crystal; system; theory; remark; result
otherwise H-covered Si(001)-2×1; reaction GeH3C4H9(g) → GeH2C4H9* + H* (dissociative adsorption) at the two atoms of one dimer (bare Si and bare Si), 2.36 nm² cell; HSE06-D3(BJ)//r²SCAN+rVV10 with a ωB97M-V cluster correction; r2SCAN+rVV10 missed its lab check on barriers; "activation energy Ea measured from the adsorbed state 0.32 eV; ΔE‡ relative to separated reactants -0.38 eV; reverse activation barrier Ea,r 2.41 eV; overall barrier height, max(Ej − Ei) over all states i and later states j 0.32 eV"
a-HfO2 surface, no adsorbates; ligand transfer O* + Hacac → O-H* + acac*, which hands acac to a top Hf atom (originally bonded to 5 O), 1.19 nm² slab cell; r²SCAN+rVV10; "not checked against measurements; a higher saddle may lie on the way; no saddle was found; one patch of a glass that a learned potential made; the barrier from the intact adsorbed state is unknown"; Ea from the initial state of the path 0.00 eV
clean GaAs (110) facet; reaction Sn (adatom) + Ga (top layer) → Sn (top layer) + Ga (adatom) (an adatom's exchange into the top layer), in-plane supercell area 1.35 nm²; HSE06-D3(BJ)//r²SCAN+rVV10; not checked against measurements; "forward reaction barrier, Ea,fwd 1.24 eV; reverse activation barrier Ea(rev) 1.36 eV"
methylated amorphous SiO2 (a model of SiOCH), with 2.8 Si-CH3 and 1.4 OH per nm²; "reaction BuSH → SBu* + H* (by S-H scission, opening one of the surface's Si-O bonds; BuSH = butanethiol), 1.45 nm² cell"; rev-vdW-DF2//r²SCAN+rVV10; "r2SCAN+rVV10 missed its lab check on barriers; one patch of a glass that a learned potential made; the slab may have a lower form"; "activation barrier relative to the adsorbed state 1.45 eV; apparent barrier (transition state vs. separated reactants) 0.70 eV"
AlN(0001), with NH2 on three in four of the top Al atoms and NH3 on the rest; reaction NH2* + AcOH → OAc* + NH3 (AcOH = acetic acid), 1.00 nm² cell; rev-vdW-DF2//r²SCAN+rVV10; "r2SCAN+rVV10 missed its lab check on barriers; a lower path may exist; the polar slab has an unscreened field"; "activation barrier relative to the adsorbed state 2.86 eV; apparent barrier (transition state vs. separated reactants) 2.32 eV; maximum barrier from a local minimum on the reaction path 2.98 eV"
W (110), bare; "reaction Hf(OtBu)4 → Hf(OtBu)3* + OtBu* (Hf(OtBu)4 = tetrakis(tert-butoxo)hafnium) at a full inhibitor layer of 3-hexyne (bound by hexyne → C6H9* + ½ H2; 3.4 per nm²), less one molecule per cell,, in-plane cell area 1.48 nm²"; optB88-vdW//r²SCAN+rVV10; "not checked against measurements; its electronic state is in doubt"; activation barrier relative to the adsorbed state 2.89 eV
β-Si3N4(0001), surface coverage 6.0 NH2 nm⁻² and 6.0 NH nm⁻²; "reaction N-SiH2Cl* + H → N-SiHCl* + H2 (hydrogen abstraction by a radical; following N-H* + SiH2Cl2 → N-SiH2Cl* + HCl; the grafted Si is bonded to one NH of the surface), in-plane supercell area 1.50 nm²"; HSE06-D3(BJ)//r²SCAN+rVV10; not checked against measurements; "Ea from the adsorbed state 0.05 eV; apparent activation energy (TS relative to the separated reactants) 0.04 eV; Eb,rev referenced to the adsorbed products 0.65 eV; energetic span δE, max(Ej − Ei) with state j after state i, desorption included 0.07 eV"
bare α-Al2O3(0001); "etch step *OH + *OH → *O + H2O(g) (H2O forming from OH and a neighbouring OH; once the site has reacted with 2 HCl), 1.37 nm² cell"; rev-vdW-DF2//r²SCAN+rVV10; "not checked against measurements; the initial surface may have a lower form"; "ΔE‡ 1.39 eV; reverse barrier height referenced to the adsorbed products 0.04 eV; highest overall barrier between any state and a later state, with the desorption step counted 2.53 eV"
Si0.5Ge0.5(100)-(2×1), with one Cl on each dimer atom; etch step (*Ge)2(*GeCl)SiCl + HCl(g) → (*Ge)2SiCl2 + *GeHCl (HCl breaking the Si-Ge dimer bond), at the Si that starts bonded to Cl at 2.04, Ge at 2.38, Ge at 2.39 and Ge at 2.46 Å, whose 2.46 Å bond breaks, 1.22 nm² cell; HSE06-D3(BJ)//r²SCAN+rVV10 with a ωB97M-V cluster correction; "r2SCAN+rVV10 missed its lab check on barriers; one random arrangement of the alloy"; "Ea (from the adsorbed state) 1.91 eV; E(TS) − E(separated reactants) 1.75 eV; backward barrier 1.92 eV; overall barrier height (largest energy of any state relative to any preceding state) 1.91 eV"
hydrogen-covered (0001) face of 4H-SiC with bilayer-high surface steps; reaction SiCl2(g) + H* → SiHCl2* (insertion in a surface bond) at a surface C atom at a step's edge, in-plane supercell area 2.62 nm²; HSE06-D3(BJ)//r²SCAN+rVV10; not checked against measurements; "Ea from the adsorbed state 2.19 eV; apparent activation energy (TS relative to the separated reactants) 1.55 eV; reverse activation barrier Ea(rev) 3.08 eV; energetic span δE, max(Ej − Ei) with state j after state i 2.19 eV"
bare Cu(111); "reaction C6H4N3* + H2O → benzotriazole + OH* at a full inhibitor layer of benzotriazole (bound by benzotriazole → C6H4N3* + ½ H2; 4.7 per nm²), 1.48 nm² cell"; optB88-vdW//r²SCAN+rVV10; "r2SCAN+rVV10 missed its lab check on layers' densities and losses; includes a rearrangement of the surface"; activation barrier relative to the adsorbed state 0.08 eV
clean silicon (001) 2×1 surface under an equibiaxial in-plane strain of −1.5%; "reaction Sb (second layer) + Si (top layer) → Sb (top layer) + Si (second layer) (direct exchange between the top two layers; the two bonded atoms swap places directly, with no adatom or vacancy to help), in-plane supercell area 2.29 nm²"; r²SCAN+rVV10; not checked against measurements; "forward reaction barrier, Ea,fwd 0.65 eV; reverse activation barrier Ea(rev) 1.96 eV"